First-principles data

crystal & symmetry & system & theory & result \\
\hline
Zr3Al3C & Fd-3m & (211) surface & DFT-r2SCAN & surface energy σ 1.7 J/m^2 \\
Fe2WO6 & Pbcn & gap: own, wavelength: 365, period: 100, width: 30, height: 150 & r²SCAN+U, with independent particles & film refractive index at 365 nm 3.16; k (film, λ = 365 nm) 1.02 \\
BaBiO(BO3) & Pnma & - & r²SCAN+rVV10 & V/N 15 Å^3/atom \\
MgHf3N4 & I4/mmm & spin-orbit: if heavy & Eliashberg theory (on r²SCAN's linear response, with PBEsol's spin-orbit correction) & isotropic Eliashberg T_c 3.8 K; superconducting transition temperature from anisotropic Eliashberg theory in r2SCAN, including any correction for spin-orbit coupling 3.9 K; λ 0.58; logarithmic average phonon frequency ω_log in r2SCAN, including any spin-orbit correction 27.5 meV; Sommerfeld coefficient γ (r2SCAN, SOC-corrected where applicable) 5.93 mJ/(mol K²); London magnetic penetration depth of the defect-free crystal (r2SCAN plus any SOC correction) 40 nm \\
Zn5Te4Se & P3m1 & - & DFT-r2SCAN & calculated direct gap E_g^dir 1.04 eV \\
NaBi5Ta4O18 & Cm & - & DFT-r2SCAN & calculated density 9.12 g cm⁻³; decomposition energy (negative if stable) -1 meV atom⁻¹; E_coh 5.72 eV per atom \\
strontium orthostannate & Imma & - & Boltzmann equation in r²SCAN & r2SCAN coherence fraction κ_C/(κ_P + κ_C) at 300 K 9.26 %; κ_ph anisotropy ratio (max/min, 300 K, r2SCAN-BTE) 1.26; lattice thermal conductivity along the least conductive direction at 300 K (BTE, r2SCAN) 4.46 W/mK; mode-averaged phonon linewidth normalized by frequency at 300 K with the r2SCAN meta-GGA 2.3 %; average κ_L at 300 K (BTE, r2SCAN) 4.90 W/mK \\
Pr4N3Br & P63/mmc & - & phonons alone in r²SCAN, at 300 K & electronic mean free path ℓ at T = 300 K calculated with r²SCAN 1.4 nm \\
Ta2Nb2C3 & C2/m & (201) surface & DFT-r2SCAN & surface energy σ 2.4 J/m^2 \\
Cr5Se6S2 & P-3m1 & - & r²SCAN, from the optical spectrum & intraband plasma frequency 1.62 eV \\
Au2(SeO3)2(SeO4) & Cmc21 & - & DFT-HSE06 & calculated direct gap E_g^dir 2.81 eV; calculated E_g (with SOC) 2.78 eV \\
Mg5Cd6 & Cmmm & (021) surface & DFT-r2SCAN & surface energy σ 0.6 J/m^2 \\